First-principles data

surface reaction SiBrN(CH3)2_ads → N(CH3)2_ads + SiBr_ads on tetragonal MoSi2(112), Si termination by rev-vdW-DF2 (remark: this method missed its lab check) -> E_a from the adsorbed reactant 0.09 eV
dissociation of Ta(NH3)I3* into Ta(NH2)I3* and H* on N-terminated ε-TaN(10-11) by r²SCAN+rVV10//rev-vdW-DF2 (remark: the same calculation in rev-vdW-DF2 missed its lab check; further bonds break past the saddle) -> E_a from the adsorbed reactant 0.66 eV
loss of one H from BHOC(CF3)(CHC(CF3)(O))* to form BOC(CF3)(CHC(CF3)(O))* and H* on ruthenium (0001) by RPBE//rev-vdW-DF2 -> E_a from the adsorbed reactant 0.21 eV
SiCl(CH3)3(ads) → Si(CH3)3(ads) + Cl(ads) on the Co(0001) surface by r²SCAN+rVV10//rev-vdW-DF2 (remark: the same calculation in rev-vdW-DF2 missed its lab check) -> E_a from the adsorbed reactant 0.52 eV, transition-state energy referenced to the vapor-phase reactant -0.13 eV
CH3* -> CH2* + H* on δ-Ni2Si(100) with Ni termination, in the b < a < c setting by r²SCAN+rVV10//rev-vdW-DF2 (remark: the same calculation in rev-vdW-DF2 missed its lab check; the saddle has no imaginary mode on a rigid slab) -> E_a from the adsorbed reactant 0.77 eV
the reaction CH3CCHC(CH3)O* → CH3CCHCCH3* + O* on Al/Rh-terminated RhAl(110) by r²SCAN+rVV10//rev-vdW-DF2 (remark: the same calculation in rev-vdW-DF2 missed its lab check) -> E_a from the adsorbed reactant 0.57 eV
the reaction CH3C(CH3)NH* → CH3C(CH3)N* + H* on Al-terminated Al3Ta(110) by RPBE//rev-vdW-DF2 (remark: a structure isn't fully relaxed; the program warned about an electronic state) -> E_a from the adsorbed reactant 1.22 eV, transition-state energy referenced to the vapor-phase reactant 0.58 eV
acac-release step SiH2OC(CH3)(CHC(CH3)(O))* ⟶ acac* + SiH2* at the Ir(211) surface, acac: acetylacetonate by rev-vdW-DF2 (remark: this method missed its lab check; a pose with a barely broken bond is lower; the saddle has no imaginary mode on a rigid slab; the barrier may be too low, as DFT didn't follow the whole path) -> E_a from the adsorbed reactant 0.67 eV
H loss from cyclo[C(CHCH2)CHCHCHCHCH]* to the surface, giving cyclo[C(CHCH)CHCHCHCHCH]* + H*, on Mo(321) by optB88-vdW//rev-vdW-DF2 (remark: the same calculation in rev-vdW-DF2 missed its lab check) -> E_a from the adsorbed reactant 0.97 eV, transition-state energy referenced to the vapor-phase reactant -2.66 eV
the reaction Ti(CH3)2Cp2* → Ti(cyclo[CCHCHCHCH])(CH3)2(Cp)* + H* on Si-terminated C54-TiSi2(111) by RPBE//rev-vdW-DF2 (remark: the reactant is unbound in this method, so this means little) -> E_a from the adsorbed reactant 1.58 eV
AlH2Br* ⟶ AlHBr* + H* at the Al-terminated (110) facet of γ-phase TiAl by rev-vdW-DF2 (remark: this method missed its lab check; a bond is so stretched that an adsorbate may be little more than its pieces) -> E_a from the adsorbed reactant 0.15 eV
Rh(CH2CHCH2)3(ads) → Rh(CH2CHCH2)2(CH2CHCH)(ads) + H(ads) on the Rh(211) surface by rev-vdW-DF2 (remark: this method missed its lab check; it probably has a faster way to split) -> E_a from the adsorbed reactant 0.48 eV, transition-state energy referenced to the vapor-phase reactant -3.81 eV
dissociation of adsorbed COOH into adsorbed CO2 and H on the Co/Si-terminated CoSi2(110) surface by optB88-vdW//rev-vdW-DF2 (remark: the same calculation in rev-vdW-DF2 missed its lab check) -> E_a from the adsorbed reactant 0.92 eV
the reaction CH3O* → CH3* + O* on Ru/Si-terminated CsCl-type RuSi(110) by r²SCAN+rVV10//rev-vdW-DF2 (remark: the same calculation in rev-vdW-DF2 missed its lab check; the program warned about an electronic state) -> E_a from the adsorbed reactant 1.38 eV
N(CH3)3 transfer from adsorbed Al(N(CH3)3) to the Al-terminated Al3Ti(110) surface leaving an adsorbed Al atom by rev-vdW-DF2 (remark: this method missed its lab check) -> E_a from the adsorbed reactant 0.51 eV
the reaction Ni(acac)* → Ni* + acac* on Ni/Si-terminated NiSi(111), acac: acetylacetonate by r²SCAN+rVV10//rev-vdW-DF2 (remark: the same calculation in rev-vdW-DF2 missed its lab check; the barrier may be far too high, as the path may not begin at the reactant's lowest pose) -> E_a from the adsorbed reactant 0.95 eV